Calculated properties

formula	symmetry	case	theory	result
orthorhombic BaCaMgTe₃	Cmcm, orthorhombic	+3% biaxial strain in the (100) plane, other dimensions held	PET-OMat-S (machine-learned potential)	E_strain 8.414 meV/atom; mean biaxial stress (tension positive) 1.148 GPa
HgZn2CdSSe3	Cm	-	r2SCAN meta-GGA	calculated energy gap 0.79 eV
orthorhombic Al₃P₂As	C222, orthorhombic	at 3 GPa	DFT-LDA	calculated energy gap 1.21 eV
monoclinic Al₂Cu₂S₂TeSe	Cm, monoclinic	-	HSE06 hybrid DFT	calculated min. direct gap 1.022 eV